{"formula": "pyrite-type GeN₂", "xc": "r²SCAN", "density [g/cm³]": 6.53, "energy above competing phases [meV/atom]": 325, "cohesive energy [eV/atom]": 4.29}
{"formula": "double perovskite La₂LiNbO₆ (011) surface", "xc": "r²SCAN", "ionization energy [eV]": 5.39}
{"formula": "Ag₂HgSiTe₄ (102) surface", "sg": "I4̄", "xc": "r2SCAN+rVV10", "surface energy [J/m2]": 0.40}
{"formula": "C₂Nb₂Zr", "sg": "Immm", "xc": "r²SCAN", "theoretical band gap [eV]": 0.00}
{"formula": "Lu₂O₆W (211̄) surface", "sg": "P2/c", "xc": "r²SCAN", "surface energy [J/m2]": 1.07}
{"formula": "As₂Ca₃O₈", "sg": "P2₁/c", "xc": "HSE06", "theoretical band gap [eV]": 5.59}
{"formula": "HgPSb", "sg": "P3m1", "xc": "r²SCAN", "width of the hyperbolic range of photon energy [eV]": 0.00, "chroma C*": 7, "lightness L*": 81, "redness a*": -2, "yellowness b*": -7, "least plasma energy over polarisations [eV]": 4.89}
{"formula": "AsS₆Sb₃", "sg": "Pmc2₁", "xc": "r2SCAN+rVV10 with independent particles and HSE06's gap", "spread of the onset of absorption between polarisations [eV]": 0.14, "electronic permittivity by independent particles": 11.64, "absorption coefficient at 589 nm [per μm]": 12.28}